formula & space group & case & theory & remark & result \\
\hline
As3 In6 P2 Sb1 & P2/m & V_As (q = 0) (site 1 of 2), 24-atom supercell & LDA & - & density of states within about 0.4 eV of the Fermi energy 0.423 states/eV per atom \\
Au4 Mn1 Y1 & - & (110)-oriented slab, ~8 Å thick, outermost Au replaced by Cu & PBEsol & - & avg. NN distance rNN 2.657 angstrom; distance between the outermost atomic planes 5.113 angstrom; nearest-neighbour distance from a substitution site to the rest of the slab 2.521 angstrom \\
NaLuPd6O8 & Pm-3 & neutral O interstitial, 32-atom cell, from the pure elements & HSE06 & doubtful: it includes the strain energy of another functional's geometry & energy of formation 2.6 eV \\
Cs1 Cu1 S1 & Cmcm & Cl_S, 1/12 substitution & r2SCAN & doubtful: the cell isn't fully relaxed & substitution energy 1.3 eV \\